Calculated properties

Compound & Space group & Functional & Remark & Energy of formation [eV/atom] & experimental value \\
\hline
monoclinic CsGaSe$_2$ & C2/c & PET-OMAD-S (machine-learned potential) & - & -0.97 & - \\
hexagonal HfSe & P6$_3$/mmc & RPA@r2SCAN & - & -1.19 & - \\
monoclinic Na$_2$Se$_5$ & C2/m & hybrid DFT (HSE06) & - & -0.50 & - \\
tetragonal Mg$_4$Zn$_2$GeO$_8$ & I4/mmm & r2SCAN+D3(BJ)-ATM & - & -2.42 & - \\
Al2HfO5 & Cmcm & r2SCAN+D3(BJ) & - & -3.43 & - \\
WMoSi & Pmmn & mBEEF & doubtful: it includes the strain energy of another functional's geometry & -0.16 & - \\
tetragonal In$_5$P$_4$As & I-4m2 & AM05 & doubtful: it includes the strain energy of another functional's geometry & -0.21 & - \\
monoclinic SiSeS & P2$_1$ & r2SCAN+D3(BJ) & - & -0.67 & - \\
tetragonal NbSiSb & P4/nmm & MS1 & - & -0.42 & - \\
rhombohedral In$_2$Ga$_3$As$_3$Bi$_2$ & R3m & PET-MAD-S 1.6 (machine-learned potential) & - & -0.20 & - \\
rhombohedral calcium zirconium trioxide (CaZrO$_3$) & R-3c & DFT (r2SCAN) & - & -3.61 & CaZrO3 (Pnma): formation enthalpy -3.6625 eV/atom (298 K) \\
orthorhombic MoAl$_2$Cu & Pmmm & PET-OMat-S (machine-learned potential) & - & -0.12 & - \\